DFT results

- Ag diffusion along the coincidence interface of Rh(111) with Ti-terminated TiN(111), matched at 16:13 surface cells, rotated by 13.9°, TiN strained by -0.4% and -0.4%: DFT (PBEsol) (remark: the same calculation in r2SCAN missed its lab check; an idealized interface; metastable, as the host can rebuild around the defect) Arrhenius activation energy for diffusion along [$\bar{1}$01], including any point-defect formation term 3.39 eV, Arrhenius activation energy for diffusion along [1$\bar{2}$1], including any point-defect formation term 3.39 eV, activation energy in the easiest direction minus the bulk value -0.43 eV, lowest grain-boundary diffusion activation energy relative to bulk, including the segregation energy -0.74 eV
- ZnO, defect pair of a substitutional Li impurity at the Zn site and a Zn-site vacancy, charge -1, spin 1, about C1 symmetry, nucleus: Li with 4 O at 1.92 to 1.99 Å, part of the defect, 1.99 Å from the atom with the most spin: HSE06 hybrid DFT isotropic HFCC of ⁷Li -1.47 MHz, anisotropic ⁷Li hyperfine constant b (A∥ = a + 2b) 1.45 MHz, quadrupole coupling constant χ(⁷Li) -0.14 MHz, atomic spin population (Voronoi partitioning) -0.002 electrons, atomic p spin population ρ$_p$ (PAW sphere) -0.001 electrons
- Mo3Si (Pm-3n), Sn on Mo's site: r2SCAN meta-GGA (remark: not checked against measurements) Sn impurity formation energy, referenced to bulk Sn and bulk Mo 3.31 eV
- beta-Si$_3$N$_4$ (P6$_3$/m), defect pair of a substitutional C impurity at the Si site and a substitutional Ti impurity at the Si site, total magnetic moment 0 μB for q = 0 and 1 μB for q = -1, metastable configuration at q = 0: r2SCAN meta-GGA (remark: such values missed their lab check) ΔE$_{rel}$ at q = 0, initial geometry q = -1 0.65 eV, electron–phonon coupling strength (Huang–Rhys factor) in charge state 0, from the geometry of charge state -1 8.7, accepting-mode phonon energy ħΩ for charge state 0, along the 0/-1 configuration coordinate 62 meV, ΔE$_{rel}$ at q = -1, initial geometry q = 0 0.55 eV, electron–phonon coupling strength (Huang–Rhys factor) in charge state -1, from the geometry of charge state 0 7.2, accepting-mode phonon energy ħΩ for charge state -1, along the 0/-1 configuration coordinate 61 meV
- amorphous SiO2 with 4.1 F per nm², etch step (*O)3SiF + HF(g) → (*O)2SiF2 + *OH (HF breaking the Si-O back bond), at the Si that starts bonded to F at 1.56, O at 1.61, O at 1.62 and O at 1.64 Å, whose 1.64 Å bond breaks, 1.45 nm² cell: r2SCAN+rVV10 (remark: not checked against measurements; one patch of a glass that a learned potential made; one site of one small amorphous model; the surface is metastable, as it has a lower form) E$_{ads}$ of the reactant (negative if bound) -0.33 eV, product energy minus the sum of the isolated reactant energies -1.23 eV, relative energy of the product at the best site found (separated reactants as zero) -1.33 eV
- In-P cleavage by aqueous acetic acid in an In(OH)$_2$(H$_2$O)-PH$_2$ cluster representing InP, with 3 extra explicit water molecules and 1 M etchant, route where the new group first attaches to the metal: PBE0-D3(BJ)/SMD//B3LYP-D4 (remark: this method missed its lab check; the metal has fewer neighbors than in many solids, so may react far more easily than its film; the metal may hold too few waters; ωB97M-V's barriers on metals are below measured ones) log10 of the Eyring rate constant per bond (s⁻¹) at 25 °C and 1 M etchant -3.5
- bare GaAs(110), etch step *GaBr + Br2(g) → *GaBr-Br + Br (on 1 As), where Br is shared with Ga (Br2 splitting its Br-Br bond; once the site has reacted with 1 Br2), 1.35 nm² cell: r2SCAN+rVV10 (remark: not checked against measurements) E$_{ads}$ of the reactant (negative if bound) -0.83 eV, product energy minus the sum of the isolated reactant energies -1.72 eV
- monoclinic HfO$_2$, defect pair of a substitutional N impurity at the O site and a substitutional Nb impurity at the Hf site, charge -1, spin 1/2, on the O site with 4 Hf at a mean 2.20 Å, about C1 symmetry, nucleus: Hf with 7 O at 2.05 to 2.25 Å, 3.44 Å from the atom with the most spin: HSE06 hybrid DFT (remark: hardly checked against measurements for such a metal; the isotropic part lacks core polarization) smallest-magnitude principal value of the ¹⁷⁷Hf hyperfine tensor 13.1 MHz, intermediate-magnitude principal value of the ¹⁷⁷Hf hyperfine tensor 13.9 MHz, largest-magnitude principal value of the ¹⁷⁷Hf hyperfine tensor 14.1 MHz